* AgNbPt6 (P4/mmm, #123): r²SCAN nearest-neighbour Nb–Pt distance 2.76 Å, dNN(Pt–Pt) 2.76 Å, nearest-neighbour Pt–Ag distance 2.82 Å